Calculated properties

## VRuCo₂ intermetallic (#123)
HSEsol results
calculated band gap: 0.00 eV